Simulation summary

DFT (r2SCAN) predicts that the (010) surface plane of triclinic BaSc₂(SeO₃)₄ (P1̄) has a surface energy of 0.41 J/m².
r2SCAN+rVV10 gives the (10-14) surface of Sc2ON (R-3m) a surface energy of 1.62 J/m².
DFT (r2SCAN) gives the (100) surface plane of orthorhombic MnFe₃Al₂ (Cmmm) a surface energy of 1.96 J/m².
r2SCAN+rVV10 predicts that the (101̄) surface plane of monoclinic Tl₂ThTe₃ (P2₁/m) has a surface energy of 0.25 J/m².
DFT (r2SCAN) predicts that the (120) surface of orthorhombic CaVO3 (Pnma) has a surface energy of 0.96 J/m².
r2SCAN+rVV10 predicts that the (331) surface plane of cubic Sc₆Ru₇Al₁₆ (Fm3̄m) has a surface energy of 2.04 J/m².
DFT (r2SCAN) gives the (1̄11) surface plane of triclinic Ga₇WSi₈O₂₈ (P1) (remark: may be polar) a surface energy of 1.10 J/m².
DFT (r2SCAN) predicts that the (21-31) surface of TbPt2Cu3 (P6/mmm) has a surface energy of 1.67 J/m².
DFT (r2SCAN) predicts that the (110) surface of ErBiO3 (Ibca) has a surface energy of 0.69 J/m².
DFT (r2SCAN) gives the (100) surface plane of tetragonal Tb₂MgGe₂ (P4/mbm) a surface energy of 1.28 J/m².
DFT (r2SCAN) gives the (001) surface plane of monoclinic Ba₂Ag₂Te₃ (C2/m) a surface energy of 0.37 J/m².
r2SCAN+U predicts that the (0001) surface plane of rhombohedral Cd₂FeSbO₆ (R3) has a surface energy of 0.73 J/m².
r2SCAN+rVV10 predicts that the (102) surface plane of orthorhombic Y₂IrGa₃ (Pmc2₁) has a surface energy of 1.49 J/m².
r2SCAN+rVV10 gives the (100) surface plane of monoclinic Te₂O₅ (P2₁) a surface energy of 0.92 J/m².
DFT (r2SCAN) predicts that the (100) surface plane of tetragonal RuBe₃ (I4/mmm) has a surface energy of 2.74 J/m².
DFT (LDA) predicts that the (11-22) surface of MgTa2N3 (P63/mcm) has a surface energy of 2.78 J/m².
DFT (r2SCAN) gives the (111) surface plane of tetragonal Mn₂ZnGa (P4/mmm) a surface energy of 1.31 J/m².
r2SCAN+rVV10 predicts that the (010) surface plane of orthorhombic SrBi₂ (Cmcm) has a surface energy of 0.57 J/m².
DFT (r2SCAN) gives the (301) surface plane of tetragonal Hf₂Be₂Ga (P4/mbm) a surface energy of 2.31 J/m².
r2SCAN+rVV10 gives the (011̄) surface plane of triclinic Tl₃GeTe₃ (P1̄) a surface energy of 0.26 J/m².
DFT (r2SCAN) gives the (112) surface of WFeB (Pnma) a surface energy of 3.18 J/m².
DFT (r2SCAN) gives the (010) surface plane of orthorhombic Sr₄Zr₃O₁₀ (Fmm2) a surface energy of 0.90 J/m².
DFT (r2SCAN) gives the (112̄1) surface plane of trigonal Fe₇Ni₂ (P3̄m1) a surface energy of 2.58 J/m².
r2SCAN+rVV10 gives the (010) surface plane of orthorhombic RuC₄O₄ (Ibam) a surface energy of 0.08 J/m².
r2SCAN+rVV10 gives the (01-15) surface of LiTaWO6 (R3) a surface energy of 1.27 J/m².
r2SCAN+rVV10 predicts that the (102) surface plane of CdSiP₂ chalcopyrite has a surface energy of 0.97 J/m².
r2SCAN+rVV10 gives the (001) surface plane of tetragonal LaScIr (P4/nmm) a surface energy of 1.19 J/m².
DFT (r2SCAN) predicts that the (0001) surface plane of LiNbO3-type ZnSnO₃ (R3c) (remark: may be polar) has a surface energy of 1.56 J/m².
DFT (r2SCAN) predicts that the (021) surface of HfGe2 (Cmcm) has a surface energy of 1.04 J/m².
r2SCAN+rVV10 predicts that the (110) surface plane of orthorhombic Na₂SnBi (Pbcm) has a surface energy of 0.42 J/m².
DFT (LDA) predicts that the (111) surface of Mg6Cu2In (Immm) has a surface energy of 0.88 J/m².
r2SCAN+U+rVV10 predicts that the (001) surface of AlCrO3 (P21/m) has a surface energy of 0.64 J/m².